## an O vacancy with 2 N in place of 2 O beside it near the interface of amorphous La2O3 on amorphous SiO2, 1.8 Å into the amorphous La2O3 from interface 1
r2SCAN results
remark: one site in one model; one charge is only metastable; the glass itself may hold the carrier; the defect moves or rebonds away from this site; includes a wider rearrangement of the stack; the same calculation in HSE06 missed its lab check
thermodynamic charge-state transition energy (0/-1) measured from the valence band top of amorphous La2O3: 3.86 eV